Computed values

* WSiGe in P3212, on the lattice of TaSiGe: LAK (remark: doubtful: so small a gap may close between the k-points) calculated band gap 0.0 eV